{"compound": "proton bound to O at the 180° domain wall on (11-20) in R3c LiTaO3", "system": "the Y wall, charge +1, defect at (0.625, 0.875, 0.25) of the non-polar parent's rhombohedral cell, one defect per 81 Å² of wall", "method": "HSE06 on r²SCAN+rVV10 geometries", "remark": "not checked against measurements; the defect changes its form as the wall passes; uncorrected for its images' field, which can attract the wall", "barrier for the wall to step through the defect (easier direction) [eV]": 0.074, "barrier for the wall to step through the defect (harder direction) [eV]": 0.103, "highest overall climb for the wall to pass the defect (easier direction) [eV]": 0.542, "highest overall climb for the wall to pass the defect (harder direction) [eV]": 0.576}
{"compound": "gas-phase dissociative electron attachment e⁻ + HiPr-amd → iPr-amd + H⁻", "system": "parent molecule: N,N'-diisopropylacetamidine", "method": "B2GP-PLYP-D3(BJ)//ωB97X-D3(BJ)", "remark": "not checked against measurements", "thermochemical threshold energy at 0 K [eV]": 3.59}
{"compound": "bare Ru(0001)", "system": "(benzene)(1,3-cyclohexadiene)ruthenium adsorbed on a full inhibitor layer of acetic acid (bound by AcOH → C2H3O2* + ½ H2; 7.6 per nm²), less one molecule per cell,, 1.57 nm² cell", "method": "transition-state theory on optB88-vdW//r²SCAN+rVV10", "remark": "not checked against measurements; with estimated vibrations", "log10 of the rate constant of molecular desorption in s⁻¹ (150 °C)": 11.3, "log10 of the rate constant of molecular desorption in s⁻¹ (250 °C)": 12.6}
{"compound": "titanium at the Σ11 [1-10](332) symmetrical tilt grain boundary in body-centered cubic molybdenum", "system": "substituting for Mo, 4.3 solute atoms per nm²", "method": "r²SCAN", "remark": "the solute's site lies off the boundary plane", "shortest Ti-Mo distance [Å]": 2.65, "Bader charge of the Ti solute [e]": 1.20, "expansion normal to the boundary, relative to the clean one [Å]": -0.01}
{"compound": "ZnSe (zinc(II) selenide)", "system": "Y at the Zn position, in the growth that favours it most, with chemical potentials relative to the elements of -2.95 eV for Y and 0 eV for Zn", "method": "r²SCAN with HSE06 band edges", "remark": "not checked against measurements", "formation energy with Fermi level at valence band top (charge +1) [eV]": -0.12, "formation energy with Fermi level in mid gap [eV]": 1.09}
{"compound": "amorphous In-Ga oxide (In:Ga = 3:1)", "system": "In atom (with a share of the trapped electrons; neighbours O at 2.05, 2.12 and 2.13 Å; nearest metal In at 2.84 Å; 2.87 Å from the defect) at interstitial H (charge -1; as a hydroxyl; nearest metals In at 2.6 Å, In at 2.7 Å, In at 2.8 Å, In at 2.9 Å and In at 3.1 Å)", "method": "r²SCAN", "remark": "a learned potential made the glass; it may ionize in a larger cell; metals trap two of the electrons, and in HSE06 such forms are almost never as stable as charge +1", "gain of s electrons in the atom's sphere (relative to the same atom without the defect)": 0.14}
{"compound": "amorphous SiO2 with 4.1 OH per nm²", "system": "C atom (in a molecule with no bond to the surface; bonded to H and 2 C; one of 2 alike) of intact adsorbed pyrrole, coverage 0.69 per nm²", "method": "r²SCAN+rVV10", "remark": "one small patch, and a learned potential made the glass; the surface is metastable, as it has a lower form", "bond length C-H [Å]": 1.08, "shortest bond length C-C [Å]": 1.38, "longest bond length C-C [Å]": 1.42, "height above the adsorbate-free surface's top heavy atom [Å]": 1.0}
{"compound": "a-InZnO (In:Zn = 1:1)", "system": "In atom (bonded to 5 O at 2.05 to 2.57 Å), defect-free, quenched sample 2", "method": "r²SCAN with semicore states", "remark": "such values missed their lab check, which had only other elements; a learned potential made the glass", "quadrupole coupling C_Q of ¹¹⁵In [MHz]": 262}
{"compound": "perovskite-type PbTiO3", "system": "(001) film at +2% biaxial strain, space group Amm2, pseudocubic axes a ≤ b", "method": "GGA-PBEsol", "remark": "not checked against measurements", "mean polar displacement of Ti along a [Å]": 0.225, "mean polar displacement of Ti along b [Å]": 0.225, "mean polar displacement of Ti along c [Å]": 0.000}
{"compound": "2H-MoS2 (space group P63/mmc) with V replacing 2% of the Mo atoms (3.7×10²⁰ cm⁻³)", "system": "bulk layered crystal, periodic array of neutral dopants, at the undoped r2SCAN+rVV10 lattice, no spin-orbit coupling", "method": "LAK on r²SCAN+rVV10 geometries", "remark": "the same calculation in HSE06 missed its lab check", "optical effective mass (undoped host with as many holes in rigid bands) [m_e]": 0.780, "unscreened plasma energy (undoped host with as many holes in rigid bands) [eV]": 0.808}
{"compound": "adlayer of Cp on Cu(111)", "system": "1.41 nm² cell", "method": "optB88-vdW//rev-vdW-DF2", "remark": "not checked against measurements", "mean formation energy per adsorbate (0.7 per nm², against CH4(g) and H2(g)) [eV]": 5.19, "mean formation energy per adsorbate (1.4 per nm², against CH4(g) and H2(g)) [eV]": 5.22, "mean formation energy per adsorbate (2.1 per nm², against CH4(g) and H2(g)) [eV]": 5.25, "mean formation energy per adsorbate (2.8 per nm², against CH4(g) and H2(g)) [eV]": 5.29, "mean formation energy per adsorbate (3.5 per nm², against CH4(g) and H2(g)) [eV]": 5.62, "mean formation energy per adsorbate (4.3 per nm², against CH4(g) and H2(g)) [eV]": 5.88}
{"compound": "bare monoclinic HfO2(-111)", "system": "ordered monolayer of the phosphonic acid C11H26NO3P (R-PO(OH)2 → RPO3H* + H*, R = 11-aminoundecyl, H* on a surface anion), 2.29 molecules per nm², 1 per cell", "method": "r²SCAN+rVV10 on rev-vdW-DF2 geometries", "remark": "not checked against measurements; protons moved, so the layer isn't quite the equation's product", "reaction energy per molecule (from the uncoated surface and the gas, negative if favourable) [eV]": -4.84}
{"compound": "hydrogen interstitial close to the amorphous HfO2/amorphous In3GaZn2O8 interface", "system": "6.2 Å into the amorphous HfO2 from interface 2, bonded to 1 O at charge +1, bonded to 3 Hf at charge -1", "method": "TASK", "remark": "one site in one model; one charge is only metastable; the H stays a proton, with its electrons on the stack's own atoms; a charge may be bound only by the small cell; the same calculation in HSE06 missed its lab check", "transition level above valence band of amorphous In3GaZn2O8 (+1/0) [eV]": 5.22}
{"compound": "gas-phase reaction RuCpEt(CO)2 + NH3 → RuCp(NH2)(CO)2 + C2H6", "method": "transition-state theory on CCSD(T)//PBE0-D3(BJ)", "remark": "not checked against measurements; the barrier from the reactants' complex may be much higher", "log10 of the rate per molecule in s⁻¹ under 100 Pa of the co-reactant (200 °C)": -25.2, "log10 of the rate per molecule in s⁻¹ under 100 Pa of the co-reactant (300 °C)": -20.3, "log10 of the rate per molecule in s⁻¹ under 100 Pa of the co-reactant (400 °C)": -16.9}
{"compound": "amorphous mixed oxide of indium, gallium and zinc in the atomic proportions 2:1:1", "system": "O atom (bonded to 1 In, 1 Ga and 1 Zn at 1.89 to 2.12 Å), defect-free, quenched sample 3", "method": "HSE06 on r²SCAN geometries", "remark": "such values missed their lab check; a learned potential made the glass", "quadrupole coupling C_Q of ¹⁷O [MHz]": 6.71}
{"compound": "(2×1)-reconstructed Si0.5Ge0.5(100) surface with every dimer atom capped by a single Cl, after adsorbing 19.6 × 10¹⁴ O atoms/cm²", "system": "reaction H2O(g) → O(surface) + H2(g), 1.23 nm² cell", "method": "rev-vdW-DF2//r²SCAN+rVV10", "remark": "r2SCAN+rVV10 missed its lab check on metals; a rebuilt layer, which a real surface needn't reach; one random arrangement of the alloy", "mean reaction energy (from zero up to this coverage) [eV]": -1.34}
{"compound": "monoclinic HfO2 (P21/c) missing 3.12% of its O atoms, with the resulting vacancies uncompensated", "system": "clamped to the polar phase's (111) plane at +2% biaxial strain, in its own lowest orientation, Hf32O62 cell", "method": "HSE06 on r²SCAN+rVV10 geometries", "remark": "not checked against measurements", "calculated band gap (counting any defect levels) [eV]": 2.0}
{"compound": "clean AlN(0001)-(2×2) surface with Al adatoms", "system": "reaction H2(g) → H* + H* (dissociative adsorption; H goes to the Al rest atom and H to the Al adatom) at an adatom and the nearest rest atom (bare Al and bare Al), 1.00 nm² cell", "method": "r²SCAN+rVV10", "remark": "its k-points omit Γ, so the gap may be too wide", "calculated gap of the thin slab with its surface states (before the step) [eV]": 1.51, "calculated gap of the thin slab with its surface states (at the transition state) [eV]": 1.39, "calculated gap of the thin slab with its surface states (with the products adsorbed) [eV]": 1.21}
{"compound": "surface reaction chain-C6(ads) → CCCCC(ads) + C(ads) on the Si-terminated (110) surface of Mo3Si", "system": "chain-C6: a chain of bare carbon atoms", "method": "harmonic transition-state theory on rev-vdW-DF2", "remark": "this method missed its lab check on barriers", "log10 of the forward rate constant in s⁻¹ (200 °C)": 2.7, "log10 of the forward rate constant in s⁻¹ (300 °C)": 4.6, "log10 of the forward rate constant in s⁻¹ (400 °C)": 6.0, "log10 of the backward rate constant in s⁻¹ (300 °C, per site at unit coverages)": 8.5}
{"compound": "Mo(NH)F4(ads) on β-Mo2N(001) (Mo/N-term.)", "method": "rev-vdW-DF2", "net Bader charge on the adsorbate [e]": -1.46, "work function change on adsorption (one adsorbate per 1.08 nm²) [eV]": 1.04, "highest harmonic wavenumber of the adsorbate [cm-1]": 3385}
{"compound": "2H-MoS2 (space group P63/mmc) with Ta replacing 2% of the Mo atoms (3.7×10²⁰ cm⁻³)", "system": "bulk layered crystal, periodic array of neutral dopants, at the undoped r2SCAN+rVV10 lattice, no spin-orbit coupling", "method": "LAK on r²SCAN+rVV10 geometries", "remark": "not checked against measurements", "energy of the conduction valley at K relative to the band edge (undoped host) [eV]": 0.038, "change on doping in the energy of the conduction valley at K relative to the band edge [eV]": 0.004}
{"compound": "gallium–cadmium neutral-atom pair in isolation", "system": "lowest electronic state found, relative to the separate atoms", "method": "scalar-relativistic LDA", "remark": "not checked against measurements", "interaction energy (0.3 Å apart) [eV]": 9194.0, "interaction energy (0.35 Å apart) [eV]": 6148.6, "interaction energy (0.4 Å apart) [eV]": 4302.3, "interaction energy (0.45 Å apart) [eV]": 3093.3, "interaction energy (0.5 Å apart) [eV]": 2201.7, "interaction energy (0.6 Å apart) [eV]": 1175.8}
{"compound": "wet-chemical oxidation by aqueous HO2⁻ of the Ge-H bond in Ge(GeH3)(OH)2-H (cluster model for germanium)", "system": "3 further explicit waters, etchant at 1 mol/L, multistep oxidation", "method": "ωB97M-V/SMD//B3LYP-D4", "remark": "this method missed its lab check; the change with temperature is unreliable; probably too high, as this functional overestimates saddles with a long O-O bond; ωB97M-V's barriers for Ge and SiGe are far above those from measured etch rates", "Gibbs energy barrier at 80 °C (largest rise from the reactants or any minimum reached first) [kJ/mol]": 116.4, "log10 of the Eyring rate per bond in s⁻¹ (80 °C, 1 mol/L of etchant)": -4.4}
{"compound": "CH3CH2CH2 on Hf/N-terminated HfN(100)", "method": "RPBE//rev-vdW-DF2", "remark": "the same calculation in rev-vdW-DF2 missed its lab check; the program warned about an electronic state", "formation energy (against CH4(g) and H2(g)) [eV]": 2.07}